AlCrS3 (space group No. 62), evaluated at temperature T = 300 K by r²SCAN -> size of cubic forces relative to harmonic forces in per cent for classical thermal motion 16, percent of heat-carrying phonon scattering due to four-phonon processes 5, percentage contribution of tunneling to thermal conductivity 1
SrTiGeO5 (space group P21/c), at 600 K by r²SCAN -> size of cubic forces relative to harmonic forces in per cent for classical thermal motion 22, percent of heat-carrying phonon scattering due to four-phonon processes 14, percentage contribution of tunneling to thermal conductivity 38
SrGe(BO3)2 (space group No. 148), evaluated at temperature T = 300 K by r²SCAN -> size of cubic forces relative to harmonic forces in per cent for classical thermal motion 13, percent of heat-carrying phonon scattering due to four-phonon processes 6, percentage contribution of tunneling to thermal conductivity 3
sodalite-type Sr4Al6O12Te, evaluated at temperature T = 300 K by r²SCAN -> size of cubic forces relative to harmonic forces in per cent for classical thermal motion 15, percent of heat-carrying phonon scattering due to four-phonon processes 13, percentage contribution of tunneling to thermal conductivity 28
SnP2Se6 (space group No. 146), evaluated at temperature T = 300 K by r2SCAN+rVV10 -> size of cubic forces relative to harmonic forces in per cent for classical thermal motion 17, percent of heat-carrying phonon scattering due to four-phonon processes 7, percentage contribution of tunneling to thermal conductivity 3
GaSi3C3N (space group Pm), at 300 K by r²SCAN -> size of cubic forces relative to harmonic forces in per cent for classical thermal motion 11, percent of heat-carrying phonon scattering due to four-phonon processes 2, percentage contribution of tunneling to thermal conductivity 0.00
Ti(AsO4)F (space group No. 15), evaluated at temperature T = 300 K by r²SCAN -> size of cubic forces relative to harmonic forces in per cent for classical thermal motion 15, percent of heat-carrying phonon scattering due to four-phonon processes 12, percentage contribution of tunneling to thermal conductivity 10
Ca4P2Te (space group No. 122), evaluated at temperature T = 300 K by r2SCAN+rVV10 -> size of cubic forces relative to harmonic forces in per cent for classical thermal motion 17, percent of heat-carrying phonon scattering due to four-phonon processes 7, percentage contribution of tunneling to thermal conductivity 15
HfRuTe (space group No. 216), evaluated at temperature T = 300 K by r²SCAN -> size of cubic forces relative to harmonic forces in per cent for classical thermal motion 13, percent of heat-carrying phonon scattering due to four-phonon processes 3, percentage contribution of tunneling to thermal conductivity 0.00
ZrSnO4 (space group C2/c), at 600 K by r²SCAN -> size of cubic forces relative to harmonic forces in per cent for classical thermal motion 19, percent of heat-carrying phonon scattering due to four-phonon processes 10, percentage contribution of tunneling to thermal conductivity 22
Ca2MgAsP (space group No. 36), evaluated at temperature T = 300 K by r²SCAN -> size of cubic forces relative to harmonic forces in per cent for classical thermal motion 17, percent of heat-carrying phonon scattering due to four-phonon processes 5, percentage contribution of tunneling to thermal conductivity 4
NaBa3PaO6 (space group No. 167), evaluated at temperature T = 300 K by r²SCAN -> size of cubic forces relative to harmonic forces in per cent for classical thermal motion 17, percent of heat-carrying phonon scattering due to four-phonon processes 10, percentage contribution of tunneling to thermal conductivity 17